DFT results

r²SCAN+rVV10 run on non-crystalline Si2N2O, reaction Si-N + NH3 → Si-NH2 + H-N of one molecule with one Si-N bond, TS, one representative scissile bond (originally 1.72 Å), attacked Si centre bound to 4 N, leaving-group N bound to 3 Si at 118° and 128° to the scissile bond (remark: a learned potential made the glass; the attacked bond doesn't fully break) finished: imaginary frequency (rest of the glass fixed) = 984 cm-1, Si–N distance (attacked atom to leaving atom) = 1.89 Å, Si–N distance (attacked atom to the molecule's N) = 1.88 Å, separation between the incoming molecule's N and the transferred H = 1.48 Å, leaving N–transferred H separation = 1.19 Å